BeCd₄Te₅ (#44)
functional: GGA-PBEsol
directional harmonic mean hole mass ⟨1/mh*⟩⁻¹: 0.201 m_0
GH: 16.89 GPa
VRH Young's modulus: 44.88 GPa
Poisson's ratio (Voigt–Reuss–Hill average): 0.329
polycrystalline longitudinal sound velocity: 3.376 km/s

Sr₂TeBr₂ (#164)
functional: r²SCAN+D3(BJ)
a: 4.836 Å
cell parameter along the c axis: 8.661 Å